Simulation summary

TaNb4C5 (Immm), (011) surface, ending in half a plane of Nb over C, Nb, C, Nb, C and Nb | DFT (r2SCAN) | work function 3.0 eV
Sr3BiP (Pnma), (100) surface, ending in 2 Sr over Bi | r2SCAN+rVV10 | surface energy 0.7 J/m2
zinc-blende InP (F-43m), complex formed by a Sn substitutional on In and a Si substitutional on In (Sn_In–Si_In) | hybrid DFT (HSE06) | binding energy (positive if they attract) (Si_In(+1) + Sn_In(+1) → Si_In–Sn_In(+2)) -0.31 eV
TiPdSi (Pnma), neutral Ti vacancy (V_Ti), titanium chemical potential at its upper limit | DFT (r2SCAN) | unrelaxed formation energy 3.56 eV | change of net moment 0.0 μB